DFT results

a short-circuited Pt(111)/wurtzite Al0.67Sc0.33N(0001)/Pt(111) capacitor (8 cation planes thick, ordered alloy with zigzag chains of the rarer cation, fcc Pt strained to fit the film, abrupt single-domain model, polarized from bottom to top, with one N vacancy in the layer of cation plane 4 from the bottom, one per 55 Å², neutral cell, planes counted from the interface that the polarization points away from) was studied in r2SCAN+rVV10 (remark: not checked against measurements), where its LDOS at E_F (cation plane 1) equals 0.020 per eV per cation, its LDOS at E_F (cation plane 2) equals 0.0037 per eV per cation, its LDOS at E_F (cation plane 3) equals 0.00051 per eV per cation, its LDOS at E_F (cation plane 4) equals 0.00017 per eV per cation, its LDOS at E_F (cation plane 5) equals 0.00030 per eV per cation and its LDOS at E_F (cation plane 6) equals 0.00061 per eV per cation.

FE KNbO3 (tetragonal, P4mm, (001) orientation) contacted on both sides by TiN(001) electrodes shorted together (16 cation planes thick, ending in NbO2 below and KO above, rock-salt TiN strained to fit the film, started as one domain, polarized toward the top interface, polarity named as it started, planes counted from the interface that the polarization points away from) was studied in r2SCAN+rVV10 (remark: not checked against measurements; the electrode is strained by up to 6.0%; the film split into two opposed domains, so its polarization and field are only means), where its LDOS at E_F (cation plane 1) equals 0.45 per eV per cation, its LDOS at E_F (cation plane 2) equals 0.0050 per eV per cation, its LDOS at E_F (cation plane 3) equals 0.39 per eV per cation, its LDOS at E_F (cation plane 4) equals 0.0056 per eV per cation, its LDOS at E_F (cation plane 5) equals 0.48 per eV per cation and its LDOS at E_F (cation plane 6) equals 0.0081 per eV per cation.